Calculated properties

amorphous SiO2 with 4.1 OH per nm², reaction O-[C3H9Si]* + WF6 → O-WF5* + [C3H9Si]F at a full inhibitor layer of (dimethylamino)trimethylsilane (bound by SiMe3(NMe2) + H* → SiC3H9* + C2H7N; 2.8 per nm²), 1.45 nm² cell, gas at 10 Pa by transition-state theory on ωB97M-V//r2SCAN+rVV10 (remark: not checked against measurements; one patch of a glass that a learned potential made; the slab has a lower form; with estimated vibrations) → log₁₀ of the net reaction rate per surface site (s⁻¹) at 250 °C, side reactions ignored -12.2, log₁₀ of the net reaction rate per surface site (s⁻¹) at 400 °C, side reactions ignored -9.7, log₁₀ of the net reaction rate per surface site (s⁻¹) at 550 °C, side reactions ignored -8.1
a-Si3N4 with 4.3 NH2/nm² and 4.3 NH/nm², reaction [C2H4S2]H* + MoO2Cl2 → [C2H4S2]MoO2Cl* + HCl at a full inhibitor layer of 1,2-ethanedithiol (bound by ethanedithiol + NH2* → C2H5S2* + NH3; 3.4 per nm²), less one molecule per cell,, 1.16 nm² periodic slab, gas held at 10 Pa by transition-state theory on ωB97M-V//r2SCAN+rVV10 (remark: not checked against measurements; its edge-sharing tetrahedra may be unusually reactive; one patch of a glass that a learned potential made; the reference layer relaxed to a lower form; the slab has a lower form; with estimated vibrations) → log₁₀ of the net reaction rate per surface site (s⁻¹) at 250 °C, side reactions ignored -2.9, log₁₀ of the net reaction rate per surface site (s⁻¹) at 400 °C, side reactions ignored -2.4, log₁₀ of the net reaction rate per surface site (s⁻¹) at 550 °C, side reactions ignored -2.1
W(110) (clean surface), reaction MoF6 → MoF5* + F* at a full inhibitor layer of pyridine (bound by pyridine → C5H4N* + ½ H2; 4.7 per nm²), less one molecule per cell,, 1.48 nm² periodic slab, gas held at 10 Pa by transition-state theory on optB88-vdW//r2SCAN+rVV10 (remark: not checked against measurements; from a constrained structure, not a true saddle; the adsorbed precursor is ionized, so this holds only at about one per cell; the inhibitors move aside, over an unknown barrier; the rate leaves out the wait in a deeper state, so may be far too fast; the top may be a constrained point on the way into the layer; with estimated vibrations) → log₁₀ of the net reaction rate per surface site (s⁻¹) at 250 °C, side reactions ignored 4.2, log₁₀ of the net reaction rate per surface site (s⁻¹) at 400 °C, side reactions ignored 4.1, log₁₀ of the net reaction rate per surface site (s⁻¹) at 550 °C, side reactions ignored 4.1
amorphous HfO2 with 6.7×10¹⁴ OH/cm², reaction MoF6 → MoF5* + F* (with one of the surface's O pulled off it and onto the Mo in the product's settled form), 1.19 nm² periodic slab, gas held at 10 Pa by transition-state theory on rev-vdW-DF2//r2SCAN+rVV10 (remark: this method missed its lab check on sticking probabilities; a higher saddle may lie on the way; includes a rearrangement of the surface; one patch of a glass that a learned potential made; other bonds change too) → log₁₀ of the net reaction rate per surface site (s⁻¹) at 150 °C, side reactions ignored 4.2, log₁₀ of the net reaction rate per surface site (s⁻¹) at 250 °C, side reactions ignored 4.2, log₁₀ of the net reaction rate per surface site (s⁻¹) at 350 °C, side reactions ignored 4.2, log₁₀ of the net reaction rate per surface site (s⁻¹) at 450 °C, side reactions ignored 4.1
Ru(0001) (clean surface), reaction HfCp(NMe2)3 → Hf(C5H5)(NMe2)2* + NMe2* (HfCp(NMe2)3 = (cyclopentadienyl)tris(dimethylamido)hafnium) at a full inhibitor layer of acetylacetone (enol) (bound by Hacac → C5H7O2* + ½ H2; 2.5 per nm²), 1.57 nm² periodic slab, gas held at 10 Pa by transition-state theory on r2SCAN+rVV10 (remark: not checked against measurements; an unconfirmed saddle; the inhibitors move aside, over an unknown barrier; with estimated vibrations) → log₁₀ of the net reaction rate per surface site (s⁻¹) at 150 °C, side reactions ignored -25.6, log₁₀ of the net reaction rate per surface site (s⁻¹) at 250 °C, side reactions ignored -22.1, log₁₀ of the net reaction rate per surface site (s⁻¹) at 350 °C, side reactions ignored -19.9
amorphous Al2O3 with 7.2×10¹⁴ OH/cm², reaction O-H* + AlMe2(OiPr) → O-AlMe2* + iPrOH (AlMe2(OiPr) = isopropoxodimethylaluminium) at a full inhibitor layer of bis(dimethylamino)dimethylsilane (bound by SiMe2(NMe2)2 + H* → SiC4H12N* + C2H7N; 1.8 per nm²), less one molecule per cell,, 1.11 nm² periodic slab, gas held at 10 Pa by transition-state theory on rev-vdW-DF2//r2SCAN+rVV10 (remark: not checked against measurements; one patch of a glass that a learned potential made; the slab has a lower form; with estimated vibrations) → log₁₀ of the net reaction rate per surface site (s⁻¹) at 150 °C, side reactions ignored 4.2, log₁₀ of the net reaction rate per surface site (s⁻¹) at 250 °C, side reactions ignored 4.3, log₁₀ of the net reaction rate per surface site (s⁻¹) at 350 °C, side reactions ignored 4.3
Mo(110) (clean surface), reaction Mo(PhEt)2 → C16H19Mo* + H* (by C-H scission; Mo(PhEt)2 = bis(ethylbenzene)molybdenum) at a full inhibitor layer of pyridine (bound by pyridine → C5H4N* + ½ H2; 4.6 per nm²), less one molecule per cell,, 1.54 nm² periodic slab, gas held at 10 Pa by transition-state theory on r2SCAN+rVV10 (remark: not checked against measurements; a spectator ligand has slipped on or left its metal; a structure isn't fully relaxed; assumes that the H is carried off; with estimated vibrations) → log₁₀ of the net reaction rate per surface site (s⁻¹) at 150 °C, side reactions ignored -13.0, log₁₀ of the net reaction rate per surface site (s⁻¹) at 250 °C, side reactions ignored -10.9, log₁₀ of the net reaction rate per surface site (s⁻¹) at 350 °C, side reactions ignored -9.5
TiN(111) capped by 1 ML O in the next-layer N positions, with one in three O bearing H, reaction OH* + AcOH → OAc* + H2O (AcOH = acetic acid), 0.93 nm² periodic slab, gas held at 10 Pa by transition-state theory on rev-vdW-DF2//r2SCAN+rVV10 (remark: this method missed its lab check on sticking probabilities; a lower path may exist; the saddle may be that of another motion) → log₁₀ of the net reaction rate per surface site (s⁻¹) at 150 °C, side reactions ignored -21.5, log₁₀ of the net reaction rate per surface site (s⁻¹) at 250 °C, side reactions ignored -17.5, log₁₀ of the net reaction rate per surface site (s⁻¹) at 350 °C, side reactions ignored -14.8, log₁₀ of the net reaction rate per surface site (s⁻¹) at 450 °C, side reactions ignored -12.9